According to r²SCANh, BiNb₃O₉ (space group P2₁/m) has a magnetic moment of 0.00 μB/atom.